[PBE0-D3(BJ)//ωB97X-D3(BJ)] gas-phase dissociative electron attachment e⁻ + GaCl2(iPr-amd) → GaCl2⁻ + iPr-amd, iPr-amd: N,N'-diisopropylacetamidinato (remark: not checked against measurements): thermodynamic threshold energy at 0 K = 1.19 eV
[CCSD(T)//ωB97X-D3(BJ)] gas-phase dissociative electron attachment e⁻ + AlCl3(NMe3) → AlCl3⁻ + NMe3 (remark: not checked against measurements): thermodynamic threshold energy at 0 K = 0.60 eV
[r²SCAN-D4//ωB97X-D3(BJ)] gas-phase ion-pair formation e⁻ + Mo(acac)3 → Mo(acac)2⁺ + acac⁻ + e⁻, acac: acetylacetonato (remark: not checked against measurements): thermodynamic threshold energy at 0 K = 7.20 eV